Compound, Case, Functional, Remark, Kinetic energy of the scattered Ar [eV], Final-to-initial energy ratio of scattered Ar [%], "Polar emission angle of reflected argon, measured from the target normal [°]", Angle between the incident and final velocities of the scattered Ar [°]
bare (111) face of Cu, "one impact of a neutral 50 eV Ar atom, incidence angle 30° from the surface normal, impact parameters 0.53 and 1.92 Å to two top-layer Cu atoms, slab at 0 K", r2SCAN molecular dynamics, "one trajectory, not a mean", 8.15, 16.3, 31, 130